{"compound": "beta-silicon nitride", "system": "vacancy–vacancy complex (V_N–V_Si), charge 0, spin 1/2, on the N site with 3 Si at a mean 1.73 Å, about Cs symmetry, nucleus: Si with 4 N at 1.62 to 1.78 Å, 3.39 Å from the atom with the most spin, mean of 2 alike", "method": "HSE06", "remark": "the isotropic part lacks core polarization", "isotropic ²⁹Si hyperfine coupling a [MHz]": 3.48, "axial ²⁹Si hyperfine coupling b (A∥ = a + 2b) [MHz]": -0.34}
{"compound": "alpha-quartz silica", "system": "carbon–magnesium complex (C_Si–Mg_Si), charge -1, spin 1/2, about C1 symmetry, nucleus: Si with 4 O at 1.56 to 1.65 Å, 4.66 Å from the atom with the most spin", "method": "HSE06", "remark": "the isotropic part lacks core polarization", "isotropic ²⁹Si hyperfine coupling a [MHz]": -1.16, "axial ²⁹Si hyperfine coupling b (A∥ = a + 2b) [MHz]": -0.24}
{"compound": "silicon", "system": "zinc–copper complex (Zn_Si–Cu_i), charge +1, spin 1, about C3v symmetry, nucleus: Si with 4 Si at 2.35 Å, 3.83 Å from the atom with the most spin, mean of 3 alike", "method": "r²SCAN on HSE06 geometries", "remark": "the ground state is unsure; probably depends on the cell's size; the isotropic part lacks core polarization", "isotropic ²⁹Si hyperfine coupling a [MHz]": -6.46, "axial ²⁹Si hyperfine coupling b (A∥ = a + 2b) [MHz]": -2.26}
{"compound": "4H-silicon carbide", "system": "cobalt interstitial (Co_i), 4H polytype, charge 0, spin 1/2, about Cs symmetry, nucleus: Si with 4 C at 1.87 to 1.99 Å and 1 Co at 2.22 Å, 2.22 Å from the atom with the most spin, mean of 2 alike", "method": "r²SCAN on HSE06 geometries", "remark": "this charge is never the stable one; the isotropic part lacks core polarization", "isotropic ²⁹Si hyperfine coupling a [MHz]": 2.27, "axial ²⁹Si hyperfine coupling b (A∥ = a + 2b) [MHz]": -4.75}